Simulation summary

[r²SCAN] Ti3Ru (space group Fm-3m, #225): unit-cell parameter a = 6.313 Å, theoretical density = 6.459 g/cc, average distance from each atom to its closest neighbor = 2.734 Å, shortest interatomic contact = 2.734 Å
[HSE] CsTiSe2 (space group C2/c, #15): mean separation ⟨d⟩ between selenium and its 2 closest neighbors = 2.455 Å
[r2SCAN+rVV10] SrPb2O2Cl2 (space group C2/m, #12), nanosheet, 1-layer slab: E_vac − E_CBM = 2.90 eV
[r²SCAN] La2Pt3As (space group Fmmm), P substituting for As, 1 in 6: N(E) within ~0.4 eV of E_F = 0.435 states/eV per atom
[r²SCAN] Ag2SnSe3, (010) slab, ~13 Å thick ({110} of the parent cubic lattice), outermost Se replaced by Te: N(E) within ~0.2 eV of E_F = 0.142 states/eV per atom
[rVV10] AgSeO3 (space group P2_1/m, #11), nanosheet, 2-layer slab: cleaving energy = 0.63 J/m2
[GGA-PBEsol] YSc3Al4 (space group Im-3m, #229): N(E) within ~0.4 eV of E_F = 0.495 states/eV per atom, G_H = 41.74 GPa, Young's modulus E in the Hill approximation = 105.8 GPa, frequency of the highest optical mode at Γ in the computed cell = 332.9 1/cm, mixing enthalpy with respect to Pm-3m YAl and Pm-3m ScAl = 28.23 meV atom⁻¹, Voigt-Reuss-Hill Poisson ratio ν_VRH = 0.268
[GGA-PBEsol] Mg3Cd2HgS6 (space group Cm, #8), neutral Mg vacancy (site 1 of 3), relative to the pure elements, supercell of 36 atoms: defect formation energy = 5.98 eV
[GGA-PBEsol] Pt2Al3 (space group P-3m1), Sc substituting for Al (6-fold site), 1 in 18: N(E) within ~0.4 eV of E_F = 0.216 states/eV per atom
[r²SCAN] LiLuNiGe (space group F-43m, #216), (110)-oriented surface, 4.3 Å thick: average distance from each atom to its closest neighbor = 2.418 Å, slab thickness d between the centres of the outermost atoms = 3.161 Å, shortest interatomic contact = 2.290 Å
[r2SCAN+D3(BJ)-ATM] Ti4TaN4 (space group I4/m, #87), W-for-Ti substitution, 1 of 16 replaced: ΔE_sub = 2.90 eV
[GGA-PBEsol] Ta5Mo (space group P-3m1), (10-10) surface, 8.0 Å film: N(E) within ~0.2 eV of E_F = 1.269 states/eV per atom
[HSE] VMo2C2 (space group R-3m, #166) (remark: doubtful: it includes the strain energy of another functional's geometry): formation enthalpy = -0.26 eV/atom
[GGA-PBEsol] Ti3Co2 (space group P4/mmm, #123), (110)-oriented surface, 4.2 Å thick: workfunction = 4.05 eV
[HISS] AlB2 (aluminum diboride) (space group P6/mmm, #191), (10-11)-oriented surface, 6.1 Å thick: workfunction = 4.53 eV
[HSE] InAlTe3 (space group R3m), Ge substituting for Al, 1 in 7 (remark: doubtful: it includes the strain energy of another functional's geometry): ΔE_sub = 0.42 eV
[DFT-LDA] Zr2MoGe6 (space group C222, #21): N(E) within ~0.2 eV of E_F = 0.290 states/eV per atom
[DFT-LDA] ZrNb2N (space group P4/nmm, #129), (100)-oriented surface, 8.2 Å thick: workfunction = 3.68 eV
[r2SCAN+D3(BJ)] Ga5Al3Se7S (space group P3m1, #156): formation enthalpy = -0.75 eV/atom
[r²SCAN] LuAlSi (space group Cmcm, #63): N(E) within ~0.2 eV of E_F = 0.262 states/eV per atom
[GGA-PBEsol] MnNi6Sb (space group P-6m2), Mg substituting for Mn, 16.7% Mg (remark: not the ground state): unit-cell parameter a = 5.114 Å, lattice parameter c = 4.135 Å, average distance from the impurity site to the 12 nearest atoms = 2.600 Å, volume change per atom = 0.504 %
[r²SCAN] stannite copper cadmium tin selenide, Bi-for-Sn substitution, 1 of 4 replaced: unit-cell parameter a = 5.871 Å, lattice parameter c = 11.55 Å, average distance from the impurity site to the 4 nearest atoms = 2.762 Å, volume change per atom = 1.321 %
[GGA-PBEsol] Na2LiCoH6 (space group P-3m1, #164): formation enthalpy = -0.33 eV/atom
[PBEsol+SOC] Mn3Co5Ni2 (space group P4/mmm, #123), (110)-oriented surface, 3.4 Å thick (remark: not the ground state): workfunction = 4.60 eV